Computed values

Calculations on the decomposition of adsorbed Ir(acac)(CO)2 to adsorbed Ir(CO)2 and adsorbed acetylacetonate on the (100) surface of iridium (acac: acetylacetonate) with optB88-vdW//rev-vdW-DF2 (remark: this method puts whole depositions too far uphill) yield a ΔE_rxn (species adsorbed separately) of -0.54 eV.
Calculations on the reaction O-H* + O-Ta(NtBu)(NMe2)2* → (O)2Ta(NtBu)(NMe2)* + HNMe2 (later ligand exchange; following O-H* + Ta(NtBu)(NMe2)3 → O-Ta(NtBu)(NMe2)2* + HNMe2; the grafted Ta is bonded to one O of the surface) on a-SiO2 (4.1 OH/nm²) (1.45 nm² supercell) with r2SCAN+rVV10 (remark: not checked against measurements; may be largely strain; one patch of a glass that a learned potential made) yield a reaction energy to the separated products of 0.41 eV, an energy change to the adsorbed products, before desorption of -0.39 eV and a desorption energy of the gas-phase product of 0.80 eV.
With ωB97M-V//r2SCAN+rVV10, we obtain for the reaction O-H* + InMe3 → O-InMe2* + CH4 (first ligand exchange) on GaN(0001) with three quarters of the topmost Ga atoms bearing OH and the remaining quarter bearing H2O (1.05 nm² surface cell) (remark: not checked against measurements; the polar slab has an unscreened field) an energy of reaction from isolated reactants to isolated products, at the best site identified of -2.24 eV.
With rev-vdW-DF2, we obtain for the reaction Al(C2H5)2(hfac)* → Al(C2H5)(hfac)* + C2H5* on Al/Cu-terminated θ-CuAl2(101) (hfac: hexafluoroacetylacetonate) (remark: this method puts whole depositions too far uphill) a ΔE_rxn (species adsorbed separately) of -0.43 eV.
Calculations on the reaction Ta-N + H2S → Ta-SH + H-N of one molecule with one Ta-N bond in Ta3N5 glass (for one 2.09 Å Ta–N linkage taken as typical, its attacked Ta having 5 bonds to N and its outgoing N bridging 4 Ta at 97°, 99° and 148° to the linkage) with rev-vdW-DF2 on r2SCAN+rVV10 geometries (remark: the same calculation in r2SCAN+rVV10 missed its lab check on reaction energies; a learned potential made the glass; other bonds change too; the search is unsure in glasses with a metal; the attacked bond doesn't fully break) yield an energy of reaction from the separated gas molecule and glass, negative when energetically favored of 1.25 eV.
With r2SCAN+rVV10, we obtain for the etch step HBr(g) → Br (on 2 La) + H (on 1 OH) (HBr splitting its H-Br bond, starting over La and O) on hydroxylated hexagonal La2O3(0001), with 10.0 OH per nm² (1.20 nm² surface cell) (remark: not checked against measurements; the surface has many forms, and lower ones may exist; the surface is metastable, as it has a lower form) an energy of reaction (infinitely separated reactants to product) of -1.80 eV.
With RPBE//rev-vdW-DF2, we obtain for the reaction CHCCHCHCHC* → CHCCH* + CHCHC* on N/Ti-terminated TiN(100) (remark: not checked against measurements) a ΔE_rxn (species adsorbed separately) of 0.98 eV.
With r2SCAN+rVV10, we obtain for the etch step (*N)2SiF2 + HF(g) → (*N)SiF3 + *NH (HF breaking the Si-N back bond, with a neighbouring group of the surface as the proton's relay; once the site has reacted with 1 HF) on amorphous Si3N4 with 4.3 NH2 and 4.3 NH per nm² (at the Si that starts bonded to F at 1.59, F at 1.61, N at 1.73 and N at 1.75 Å, whose 1.73 Å bond breaks, 1.16 nm² cell) (remark: not checked against measurements; its edge-sharing tetrahedra may be unusually reactive; one patch of a glass that a learned potential made; one site of one small amorphous model; the surface is metastable, as it has a lower form) an energy of reaction (infinitely separated reactants to product) of -0.26 eV.
Calculations on the reaction SiH4* → SiH3* + H* on Si-terminated tetragonal WSi2(112) precovered with 14.5 O per nm² (1.24 nm² cell) with optB88-vdW//rev-vdW-DF2 (remark: not checked against measurements; the surface itself rearranges; the layer rearranges into a lower form than its reference; the layer has a lower arrangement that the search missed; may include a further rebuilding of the surface) yield a ΔE_rxn (species adsorbed separately) of 0.13 eV.
With RPBE//rev-vdW-DF2, we obtain for the dissociation of adsorbed SiClF2 into adsorbed SiClF and F on the Co/Si-terminated CoSi2(110) surface (remark: not checked against measurements) a ΔE_rxn (species adsorbed separately) of 0.31 eV.
Calculations on the elementary step *CH3I → *CH3 + *I on tetragonal-phase MoSi2(110) with mixed Mo/Si termination with RPBE//rev-vdW-DF2 (remark: not checked against measurements) yield a ΔE_rxn (species adsorbed separately) of -0.79 eV.
Calculations on the reaction AlI2* → AlI* + I* on Al/Cu-terminated η2-CuAl(001) (axes b < c < a) with r2SCAN+rVV10//rev-vdW-DF2 (remark: this method puts whole depositions too far uphill) yield a ΔE_rxn (species adsorbed separately) of 0.04 eV.
Calculations on the etch step (*Ge)2(*GeH)Ge(OH) + HBr(g) → (*Ge)2(*GeH)GeBr + H2O(g) (HBr replacing OH) on germanium (100)-(2×1) surface whose dimers each carry one OH and one H, with OH always on the same side of the row (at the Ge initially bonded to O at 1.80 Å and to Ge at 2.44, 2.45 and 2.52 Å, breaking its 1.80 Å bond, 1.28 nm² cell) with HSE06-D3(BJ)//r2SCAN+rVV10 (remark: not checked against measurements) yield an overall reaction energy (isolated reactants to isolated products) of -0.93 eV, a reaction energy before product desorption (relative to isolated reactants) of -1.50 eV and a desorption energy of the gas-phase product of 0.57 eV.
With optB88-vdW//rev-vdW-DF2, we obtain for H2O* → OH* + H* on Ru(0001) with 1.3 2,3-dimethylbutadiene molecules per nm² preadsorbed (1.59 nm² cell, dmbd: 2,3-dimethylbutadiene) (remark: not checked against measurements) a ΔE_rxn (species adsorbed separately) of -0.37 eV.
With r2SCAN+rVV10//rev-vdW-DF2, we obtain for the reaction HCOOH* → HCO* + OH* on Mo(110) precovered with 4.5 N(CH3)2 per nm² (1.12 nm² cell) (remark: not checked against measurements; the layer rearranges into a higher form than its reference, and a lower one may exist) a ΔE_rxn (species adsorbed separately) of -1.66 eV.
Calculations on the elementary step Si3H8(ads) + Cl(ads) → SiH3SiH2SiH2(ads) + HCl(ads) on Si-terminated NbSi2(10-12) at a precoverage of 9.1 Cl nm⁻² (surface cell area 1.53 nm²) with rev-vdW-DF2 (remark: not checked against measurements; the surface itself rearranges; an adsorbed state may be short-lived; it may split as it lands; the layer rearranges into a higher form than its reference, and a lower one may exist; the layer rearranges into a lower form than its reference; the layer has a lower arrangement that the search missed; the search may have missed a lower arrangement of the layer; may include a further rebuilding of the surface) yield a ΔE_rxn (species adsorbed separately) of 0.40 eV.
With rev-vdW-DF2, we obtain for the reaction Al(C2H5)* → Al* + C2H5* on Al-terminated D023-ZrAl3(110) (remark: this method puts whole depositions too far uphill) a ΔE_rxn (species adsorbed separately) of 0.11 eV.
Calculations on the reaction Ge-O + NH3 → Ge-NH2 + H-O of one molecule with one Ge-O bond in GeO2 glass (for one 1.77 Å Ge–O bond chosen for its low-energy transition state, attacked Ge coordinated by 4 O, leaving O by 2 Ge, Ge–O–Ge angle 114°) with r2SCAN+rVV10 (remark: this method missed its lab check on reaction energies; a learned potential made the glass) yield an energy of reaction from the separated gas molecule and glass, negative when energetically favored of -0.75 eV.
Calculations on H abstraction from adsorbed Hhfac, leaving hfac* and H*, on the (100) surface of Rh (Hhfac: hexafluoroacetylacetone (enol), hfac: hexafluoroacetylacetonate) with optB88-vdW//rev-vdW-DF2 (remark: not checked against measurements) yield a ΔE_rxn (species adsorbed separately) of 0.00 eV.
Calculations on the surface reaction SiH3SiH2(a) → SiH3(a) + SiH2(a) on Si-terminated Mo3Si(110) with Cl preadsorbed at 4.4 atoms nm⁻² (surface cell area 1.35 nm²) with r2SCAN+rVV10//rev-vdW-DF2 (remark: not checked against measurements; the layer rearranges into a higher form than its reference, and a lower one may exist; an adsorbate has partly split; an adsorbed state may be short-lived) yield a ΔE_rxn (species adsorbed separately) of -0.64 eV.
With RPBE//r2SCAN+rVV10, we obtain for the reaction WCl4* → WCl3* + Cl* (further dissociation; following WCl5 → WCl4* + Cl*; the grafted W is bonded to four Al of the surface) on bare Al(111) (1.10 nm² cell) (remark: not checked against measurements) a ΔE_rxn of 0.36 eV and a reaction energy to the product, at the best site found of -0.15 eV.
With rev-vdW-DF2, we obtain for the reaction AlH(CH3)2* → Al(CH3)2* + H* on Al/Ni-terminated NiAl(110) precovered with 3.2 PF3 per nm² (0.94 nm² cell) (remark: this method puts whole depositions too far uphill) a ΔE_rxn (species adsorbed separately) of -0.11 eV.
Calculations on Ti(C6H6)(a) → Ti(a) + C6H6(a) on the Ti5Si3(0001) surface terminated by both Si and Ti with rev-vdW-DF2 (remark: this method puts whole depositions too far uphill; the program warned about an electronic state) yield a ΔE_rxn (species adsorbed separately) of 0.37 eV.
With RPBE//r2SCAN+rVV10, we obtain for the etch step (*Sb)2GaF → the surface without it + GaF(g) (GaF leaving; once the site has reacted with 1 HF) on clean GaSb(110) slab (1.58 nm² surface cell) (remark: not checked against measurements) a reaction energy including product desorption of 0.69 eV and a product desorption energy of 0.40 eV.